r2SCAN meta-GGA run on LiCm₂IrO₆ (No. 14) finished: Cm 6d PDOS at E_F (states/eV/Cm atom) = 0.034, Cm 5f PDOS at E_F (states/eV/Cm atom) = 0.056, N_5d(E_F) of Ir in states/(eV·Ir atom) = 0.81, N_2p(E_F) of O in states/(eV·O atom) = 0.10
r2SCAN+rVV10 run on Ba₂CuTeS₅ (No. 36) finished: number of electrons in occupied 5p states per Te atom = 3.0, number of electrons in occupied 3p states per S atom = 5.0, sulfur 3p band centre (filled states only, valence band top at zero) = -2.28 eV
r2SCAN meta-GGA run on Zr3Ru2Zn (P4/mmm) finished: position of the reflectivity dip = 400 nm, reflectance at the dip = 45 %
r2SCAN+rVV10 run on CeYBr₆ (No. 12) finished: formation energy from the elements = -2.09 eV atom⁻¹
r2SCAN meta-GGA run on Cs₃Tl₂PuO₆ (No. 12) finished: E above hull = 62 meV per atom, cohesive energy per atom = 3.98 eV atom⁻¹, D_calc = 7.18 g cm⁻³, DFT+SOC formation energy = -1.798 eV atom⁻¹
r2SCAN meta-GGA run on CuGaHfSe3 (Cmcm) finished: mean net atomic charge of Cu from Bader analysis = 0.32 e, mean net atomic charge of Ga from Bader analysis = 0.63 e, mean net atomic charge of Hf from Bader analysis = 2.06 e, mean net atomic charge of Se from Bader analysis = -1.00 e
r2SCAN shifted to the HSE06 gap run on TlAgHfS3 (P21/m) finished: long-wavelength refractive index = 2.73, optical dielectric constant = 7.48, refractive index at 589 nm = 3.02, long-wavelength Δn = 0.113, birefringence Δn at 589 nm = 0.189, direct optical absorption onset E_onset at 1 μm⁻¹ = 2.30 eV
HSE06 hybrid DFT run on KFeNp2S4 (Cmcm) finished: calculated direct gap E_g^dir = 0.85 eV
r2SCAN meta-GGA run on Ni₂P (No. 225) finished: reflectance (λ = 450 nm) = 43 %, reflectance (λ = 550 nm) = 40 %, reflectance (λ = 633 nm) = 50 %, reflectance (λ = 650 nm) = 53 %
r2SCAN+rVV10 run on C₅H₉NS₂ (No. 2) finished: bulk/shear modulus ratio = 2.11, longitudinal acoustic velocity = 3.58 km s⁻¹, shear sound velocity = 1.93 km s⁻¹, average speed of sound = 2.15 km s⁻¹, Θ_D = 296 K, theoretical minimum κ_L = 0.88 W/m·K
r2SCAN meta-GGA run on MnCuZnGa (No. 47) finished: formation energy from the elements = -0.15 eV atom⁻¹
HSE06 hybrid DFT run on TaBr₂Cl₂ (No. 71) finished: calculated direct gap E_g^dir = 2.15 eV, bandgap calculated with spin–orbit coupling (SOC) = 2.10 eV, calculated lowest direct energy gap with spin–orbit effects = 2.12 eV
r2SCAN meta-GGA run on MgPd4Zn2Ga (P4/mmm) finished: distance between the nearest palladium and gallium atoms = 2.63 Å, distance between the nearest palladium and zinc atoms = 2.63 Å, distance between the nearest magnesium and palladium atoms = 2.72 Å
r2SCAN meta-GGA run on K₂Mg₅Sn₃ (No. 139) finished: average volume per atom = 28.8 Å³ per atom
r2SCAN meta-GGA run on Hf2TaAl (P4/mmm) finished: D(E_F) = 0.90 per eV per atom
r2SCAN meta-GGA run on La2RhSi (Amm2) (remark: metallic, and in good metals electrons carry most of the heat) finished: bulk/shear modulus ratio = 4.74, longitudinal acoustic velocity = 3.52 km s⁻¹, shear sound velocity = 1.43 km s⁻¹, average speed of sound = 1.62 km s⁻¹, Θ_D = 164 K, theoretical minimum κ_L = 0.41 W/m·K